First-principles data

HSE06 run on Pb2HfO4 in P4_2/mbc finished: calculated band gap = 3.24 eV
r²SCAN+rVV10 run on Zr3Tl2B4 in P-6m2 finished: calculated band gap = 0.00 eV